{"compound": "Mn-doped InGaZnO4 (R3m, 11.1% of Ga sites substituted, 1.4×10²¹ cm⁻³)", "system": "Ga/Zn layer-ordered crystal, periodic neutral dopants, pristine r2SCAN cell, no SOC", "method": "HSE06 on r2SCAN geometries", "remark": "not checked against measurements", "CBM weight on Mn [%]": 1.1, "conduction-band-edge spin splitting ΔE_c (minority − majority) [eV]": 0.026}